DFT results

When an F atom (bonded to C, and to Hf of the surface) of intact adsorbed CHF3 on fluorinated (-111) surface of monoclinic HfO2 with 18.3 F atoms per nm² (adsorbate coverage of 0.76 per nm²) is calculated with r2SCAN ΔSCF on r2SCAN+rVV10 geometries (remark: its lab check passed, but had no case like this; the surface is metastable, as it has a lower form), the BE(F 1s) relative to E_vac of the surface prior to adsorption (single-line experimental calibration) is 694.18 eV. We ran PBEsol ΔSCF on r2SCAN+rVV10 geometries on a surface F atom (bonded to Al; 0.1 Å below the adsorbate-free surface's top heavy atom; one of 4 alike) beside intact adsorbed PH3 on AlN(0001), with three F for every four top Al atoms (coverage 1.00 per nm²) (remark: its lab check passed, but had no case like this; the slab has an unscreened polarization field; the slab's own field lowers the top's lines by roughly 0.55 eV against the substrate's; a bond of the surface opens) and found that its BE(F 1s) relative to E_vac of the surface prior to adsorption (single-line experimental calibration) is 690.49 eV.